First-principles data

At the r2SCAN+rVV10 level, Rb3Pa2PuTe6 (space group C2/m) shows a Bader partial charge averaged over Rb sites of 0.77 e, a Bader partial charge averaged over Pa sites of 1.83 e, a Bader partial charge averaged over Pu sites of 1.45 e and a Bader partial charge averaged over Te sites of -1.24 e.